| Formula | Symmetry | Case | Functional | Remark | Result |
|---|---|---|---|---|---|
| rhombohedral MnPt$_3$Sb$_8$(0001) | No. 148 | 3.7 Å slab | PBEsol+DMFT | not the ground state | largest paramagnetic-state d-shell local moment at long times 3.372 μ_B; maximum instantaneous local moment of a d shell 3.527 μ_B |
| NbV4W5 | P4/mmm | (110) surface, 4.4 Å film | HSE06 hybrid DFT | - | calculated band gap 0.00 eV |
| Ge3Si2C3 | Fmm2 | neutral Ge-on-C antisite (site 2 of 2), 40-atom cell, from the pure elements | MS2 | doubtful: it includes the strain energy of another functional's geometry | formation enthalpy 0.36 eV |
| orthorhombic Fe$_3$Ni$_2$ | No. 53 | - | PET-OMat-S (machine-learned potential) | - | softest optical mode frequency at q = 0 (negative if unstable) 47.29 1/cm |
| orthorhombic Ti$_2$TaSi$_6$ | No. 21 | - | r2SCAN-L | - | density of states N(E) averaged over approximately E$_F$ ± 0.2 eV 0.295 states/eV per atom |
| tetragonal Ba$_4$Rh$_2$Ag | No. 122 | In$_\text{Ag}$, 1/4 substitution | r2SCAN meta-GGA | doubtful | substitution energy 0.15 eV |
| Li3Al2GaO6 | Cm | - | evGW@r2SCAN | - | calculated band gap 4.89 eV |
| monoclinic Cd$_5$Hg$_7$S$_{10}$Se$_2$ | No. 6 | - | DFT (PBEsol) | - | V/N 25.8 A^3/atom |
| orthorhombic ordered WSi$_{1.5}$Ge$_{0.5}$(010) | No. 38 | 9.1 Å slab | optB88-vdW | doubtful | density of states N(E) averaged over approximately E$_F$ ± 0.2 eV 0.482 states/eV per atom |
| monoclinic Pb$_3$Se$_2$Te | No. 10 | - | HSE06 hybrid DFT | - | calculated maximum bandgap in the neighbourhood of the Fermi energy 0.635 eV; calculated E$_{gap}$ (HOMO-LUMO) 0.635 eV |
| hexagonal TaNbInC(11-20) | No. 187 | 7.9 Å slab | SG4 | - | E$_{vac}$ − E$_F$ 3.67 eV |
| tetragonal RbScO$_2$ | No. 122 | - | DFT (PBEsol) | - | hole effective mass (harmonic mean over directions) 1.911 mₑ; Voigt–Reuss–Hill shear modulus 18.44 GPa; E$_{VRH}$ 49.18 GPa; C11 99.57 GPa; C12 33.24 GPa |
| Sr3Zn3CdIn2Ga6 | C2 | - | SOGGA11 | doubtful: it includes the strain energy of another functional's geometry | ΔH$_{mix}$ relative to SrZnInGa$_2$ (Imm2) and SrZnCdGa$_2$ (Imm2) 0.922 meV/atom |
| tetragonal Rh$_2$PdZn$_9$ | No. 123 | neutral V$_\text{Zn}$ (site 4 of 4), 48-site supercell | r2SCAN meta-GGA | - | mean radial displacement of the defect's first coordination shell (positive outward) -0.041 Å; maximum host-atom displacement 0.131 Å |
| monoclinic BiAlTe$_3$ | No. 11 | - | DFT (PBEsol) | - | V/N 36.2 A^3/atom |
| hexagonal CaLaRh$_4$In$_2$(11-20) | No. 187 | 6.8 Å slab | optB88-vdW | - | E$_{vac}$ − E$_F$ 3.89 eV |
| Tl$_2$ZrBr$_6$ | - | (001)-oriented film, ca. 12 Å thick, in the ordered crystal's own setting | r2SCAN meta-GGA | - | electron affinity 3.91 eV |
| tetragonal Pd$_2$AgCu$_3$(101) | No. 123 | 8.5 Å slab | r2SCAN+rVV10+SOC | - | specific surface energy 2.02 J m⁻² |
| rhombohedral Pt$_2$Cu$_3$Al$_2$(11-20) | No. 160 | 4.1 Å slab | r2SCAN meta-GGA | - | density of states N(E) averaged over approximately E$_F$ ± 0.2 eV 0.634 states/eV per atom |
| hexagonal Ta$_2$Nb$_4$CN$_5$ | No. 187 | neutral N$_\text{i}$, relative to the pure elements, supercell of 48 atoms | r2SCAN meta-GGA | - | formation enthalpy 2.60 eV |
| rhombohedral NiCu$_3$Al$_3$(11-20) | No. 160 | 4.0 Å slab | DFT-LDA | - | density of states N(E) averaged over approximately E$_F$ ± 0.2 eV 0.617 states/eV per atom |
| monoclinic Ba$_3$Ga$_2$(110) | No. 15 | 6.1 Å slab | HSE06 hybrid DFT | - | density of states N(E) averaged over approximately E$_F$ ± 0.2 eV 0.759 states/eV per atom |
| triclinic Sc$_6$SbAs$_3$S$_2$ | No. 2 | Ga$_\text{Sc}$ (next to 3 As, 2 S and 1 Sb), 1/18 substitution | HSE06 hybrid DFT | - | density of states N(E) averaged over approximately E$_F$ ± 0.4 eV 0.236 states/eV per atom |
| orthorhombic Sc$_4$IrAl$_3$ | No. 47 | neutral Sc$_\text{Ir}$, relative to the pure elements, supercell of 32 atoms | DFT (PBEsol) | - | formation enthalpy 2.85 eV |